Computed values

Within transition-state theory on optB88-vdW//r2SCAN+rVV10, trichloro(cyclopentadienyl)hafnium adsorbed on a full inhibitor layer of acetylacetone (enol) (bound by Hacac + OH* → C5H7O2* + H2O; 3.3 per nm²), less one molecule per cell, on amorphous HfO2 with 6.7 OH per nm² (1.19 nm² cell, gas at 10 Pa) (remark: not checked against measurements; one patch of a glass that a learned potential made; with estimated vibrations) is found to have a log10 of the fractional coverage of physisorbed or chemisorbed intact molecules in equilibrium with the gas at 250 °C, not counting reactions of -8.2.
H2O adsorbed on a full inhibitor layer of C6H6 (bound by C6H6 → C6H5* + ½ H2; 2.7 per nm²) on clean W(110) surface (1.48 nm² cell, gas at 10 Pa) was studied in transition-state theory on optB88-vdW//r2SCAN+rVV10 (remark: r2SCAN+rVV10 missed its lab check on layers' densities and losses; includes a rearrangement of the surface), where its log10 of the fractional coverage of physisorbed or chemisorbed intact molecules in equilibrium with the gas at 250 °C, not counting reactions equals -10.4.
Within transition-state theory on r2SCAN+rVV10, imidazole adsorbed on clean Ru(0001) surface (1.01 nm² cell, gas at 10 Pa) is found to have a log10 of the fractional coverage of physisorbed or chemisorbed intact molecules in equilibrium with the gas at 250 °C, not counting reactions of 0.0.
Within transition-state theory on r2SCAN+rVV10, Si(NCO)4 adsorbed on a full inhibitor layer of aniline (bound by aniline → C6H6N* + ½ H2; 5.4 per nm²) on bare Cu(111) (1.48 nm² cell, gas at 10 Pa) (remark: not checked against measurements; with estimated vibrations) is found to have a log10 of the fractional coverage of physisorbed or chemisorbed intact molecules in equilibrium with the gas at 250 °C, not counting reactions of -10.3.
Bis(acetylacetonato)dioxomolybdenum adsorbed on a full inhibitor layer of acetic acid (bound by AcOH + OH* → C2H3O2* + H2O; 5.4 per nm²) on amorphous Al2O3 with 7.2 OH/nm² (1.11 nm² cell, gas at 10 Pa) was studied in transition-state theory on HSE06-D3(BJ)//r2SCAN+rVV10 (remark: not checked against measurements; crowded by its periodic images; one patch of a glass that a learned potential made; the reference layer relaxed to a lower form; the slab has a lower form; with estimated vibrations), where its log10 of the fractional coverage of physisorbed or chemisorbed intact molecules in equilibrium with the gas at 250 °C, not counting reactions equals -6.0.
MoO2Cl2 adsorbed on a full inhibitor layer of 2,2,6,6-tetramethyl-3,5-heptanedione (enol) (bound by Hthd → C11H19O2* + ½ H2; 1.7 per nm²), less one molecule per cell, on bare TiN(100) (1.78 nm² cell, gas at 10 Pa) was studied in transition-state theory on r2SCAN+rVV10 (remark: not checked against measurements; its electronic state is in doubt; with estimated vibrations), where its log10 of the fractional coverage of physisorbed or chemisorbed intact molecules in equilibrium with the gas at 400 °C, not counting reactions equals 0.0.
Dicobalt hexacarbonyl tert-butylacetylene adsorbed on methyl-functionalized amorphous SiO2 (model of SiOCH) with 2.8 Si-CH3/nm² and 1.4 OH/nm² (1.45 nm² cell, gas at 10 Pa) was studied in transition-state theory on r2SCAN+rVV10 (remark: not checked against measurements; one patch of a glass that a learned potential made; the slab may have a lower form), where its log10 of the fractional coverage of physisorbed or chemisorbed intact molecules in equilibrium with the gas at 250 °C, not counting reactions equals -8.2.
Within transition-state theory on HSE06-D3(BJ)//r2SCAN+rVV10, H2 adsorbed on amorphous Si3N4 with 4.3 NH2 and 4.3 NH per nm², carrying the product of Ru(PhEt)(Et-chd) → Ru(PhEt)* + Et-chd (1.16 nm² cell, gas at 10 Pa) (remark: not checked against measurements; includes a rearrangement of the surface; one patch of a glass that a learned potential made; the precursor's own reaction is doubtful; the reference surface relaxed to a lower form; the slab has a lower form) is found to have a log10 of the fractional coverage of physisorbed or chemisorbed intact molecules in equilibrium with the gas at 250 °C, not counting reactions of -6.2.